We ran HSE06 on monoclinic InGaS2Se [Cm] (under biaxial strain of +2.25% in the (001) plane, other dimensions fixed) and found that its lowest zone-center optical phonon frequency (negative if imaginary) is 39.70 cm-1.
When monoclinic InB3As2SbP [Pm] is calculated with HSE06, the theoretical energy gap is 0.00 eV.
When cubic SrTiIrGa [F-43m] is calculated with vdW-DF3-opt1, the formation enthalpy is -0.18 eV/atom.
We ran PET-OMat-S (machine-learned potential) on orthorhombic Na4CuNCl2 [Immm] and found that its GH is 14.89 GPa, its Hill Young's modulus EH is 38.29 GPa, its Poisson's ratio (Hill) is 0.286, its speed of sound (longitudinal, polycrystalline) is 4.720 km/s, its vt (polycrystal) is 2.585 km/s and its Debye temperature ΘD from the average sound velocity is 304.4 K.
We ran r2SCAN+D3(BJ) on trigonal SnPtS4 [P-3m1] and found that its theoretical energy gap is 1.08 eV.
When tetragonal CuHg2AlS4 [I-4] is calculated with GW (G0W0 from HSE06), the theoretical energy gap is 1.16 eV.
We ran rVV10 on trigonal WTi3SSe7 [P3m1] and found that its lowest zone-center optical phonon frequency (negative if imaginary) is 12.63 cm-1.
We ran r2SCAN on tetragonal Rb2BaMgSb2 [P-4m2] and found that its mean atomic volume is 42.5 Å3/atom.
We ran rVV10 on trigonal Hf2S2SeTe [P3m1] and found that its mean atomic volume is 25.6 Å3/atom.
When trigonal ordered Sn0.0625Ge0.75Si0.1875 [P3m1] ((0001) biaxial strain, ε = -1.5%) is calculated with PBEsol, the mean atomic volume is 22.4 Å3/atom.
When monoclinic Sr2Mg2Ag4AlIn3 [Cm] is calculated with PET-MAD-S 1.6 (machine-learned potential), the mean atomic volume is 24.1 Å3/atom.
When rhombohedral HgZn4SSe4 [R3m] (under biaxial strain of +1% in the (10-10) plane, other dimensions fixed) is calculated with MACE-MPA-0 (machine-learned potential) (remark: without LO-TO splitting), the highest optical phonon frequency at Γ is 286 cm-1.
We ran PET-OMat-S (machine-learned potential) on BeCd3Se2Te2 [Cmm2] (remark: without LO-TO splitting) and found that its highest optical phonon frequency at Γ is 404 cm-1.
When hexagonal Na2Cu2SeTe [P-6m2] is calculated with WC, the formation enthalpy is -0.47 eV/atom.
We ran PBEsol on Ta3Pd2Zn [P4mm] and found that its theoretical energy gap is 0.00 eV.
We ran N12 on cubic Mg3AsCl3 [Pm-3m] (remark: without LO-TO splitting) and found that its highest optical phonon frequency at Γ is 278 cm-1.